First-principles data

HfSi₂C₃ (P3m1), Al on the Si site (Al(Si)) (site 4 of 4), 6.25% Al / LDA (remark: doubtful: the moment doesn't fit the electron count, so bands are partly filled on this k-mesh) / net spin magnetic moment per cell 0.683 μ_B / maximum atom-resolved spin moment 0.045 μ_B